Simulation summary

formula	symmetry	case	method	result
FeSiB	C2/m	(001) surface, slab: large	RPBE	E_ads(H) from RPBE -0.459 eV
Pd20Te7	R-3	-	RPBE	E_ads(H) from RPBE -0.41 eV; RPBE adsorption energy of CO -1.381 eV; difference in adsorption energy (H minus CO) calculated with the RPBE functional 0.97 eV